Computed values

- Mn5Co4B2 in I41/amd: r2SCAN net magnetic moment μ 1.76 Bohr magnetons per atom
- Zn4BeSi2O8(O2) in P21: r2SCAN net magnetic moment μ 0.00 Bohr magnetons per atom